Calculations on TaO (No. 166) with LDA yield a density of states within about 0.2 eV of the Fermi level of 0.411 states/eV per atom and a mean Fermi velocity of 8.078 10⁵ m/s.
Calculations on SrAu2As2 (No. 139) with r²SCAN yield a density of states within about 0.2 eV of the Fermi level of 0.316 states/eV per atom.
Calculations on FeCo2NiN (No. 123) with TM yield a density of states within about 0.2 eV of the Fermi level of 0.690 states/eV per atom, a spin polarisation near the Fermi level of -62.02 % and a largest spin moment on one atom of 2.591 μB.
Calculations on Zr3NbPd2 (No. 123) with PBEsol yield a density of states within about 0.2 eV of the Fermi level of 1.102 states/eV per atom, a shear modulus (Hill average) of 31.55 GPa, a Young's modulus (Hill average) of 88.16 GPa, an elastic constant C11 of 170.9 GPa, an elastic constant C12 of 138.8 GPa and an elastic constant C13 of 126.0 GPa.
With PBEsol, we obtain for BaIr (No. 166) (under 8 GPa) a density of states within about 0.2 eV of the Fermi level of 0.787 states/eV per atom, a mean Fermi velocity of 2.898 10⁵ m/s and a largest spin moment on one atom of 0.000 μB.
With BEEF-vdW, we obtain for PdNi2Ge4 (R-3m) a density of states within about 0.2 eV of the Fermi level of 0.394 states/eV per atom.
Calculations on TaB2 (No. 166) with r²SCAN-L yield a density of states within about 0.2 eV of the Fermi level of 0.387 states/eV per atom and a mean Fermi velocity of 5.881 10⁵ m/s.
Calculations on Sc2ZnAl (No. 123) (+2% (110) biaxial strain) with AM05 yield a density of states within about 0.2 eV of the Fermi level of 0.668 states/eV per atom and a mean Fermi velocity of 3.433 10⁵ m/s.
With LAK, we obtain for ZnPdNiIn (F-43m) a density of states within about 0.2 eV of the Fermi level of 0.473 states/eV per atom and a mean Fermi velocity of 7.536 10⁵ m/s.
Calculations on Ni2CuSn (No. 139) with MS2 yield a density of states within about 0.2 eV of the Fermi level of 0.551 states/eV per atom and a mean Fermi velocity of 5.215 10⁵ m/s.
With HSE06, we obtain for Au5InAl4 (P4/mmm) a density of states within about 0.2 eV of the Fermi level of 0.288 states/eV per atom.
Calculations on Ca4AgAs (P2/m) with SOGGA yield a density of states within about 0.2 eV of the Fermi level of 0.615 states/eV per atom.
With r²SCAN, we obtain for Sn2Ge3C (Imm2) a density of states within about 0.2 eV of the Fermi level of 0.100 states/eV per atom, a shear modulus (Hill average) of 44.99 GPa, a Young's modulus (Hill average) of 111.4 GPa, a Poisson's ratio (Hill average) of 0.238, a longitudinal speed of sound in a polycrystal of 4.735 km/s and a transverse speed of sound in a polycrystal of 2.776 km/s.
With PBEsol, we obtain for Pt3Au2Cu (P-3m1) (-1% uniaxial strain along [1-100]) a density of states within about 0.2 eV of the Fermi level of 0.539 states/eV per atom, an energy relative to the unstrained cell of 1.104 meV/atom and a uniaxial stress, positive in tension of -2.442 GPa.
With MGGAC, we obtain for CaLaPd2As2 (No. 164) (remark: doubtful: the average over energy may be far from the value at the Fermi level itself, and can even change the other way) a density of states within about 0.2 eV of the Fermi level of 0.232 states/eV per atom.
Calculations on BaAgGa3 (I4mm) with r²SCAN yield a density of states within about 0.2 eV of the Fermi level of 0.399 states/eV per atom.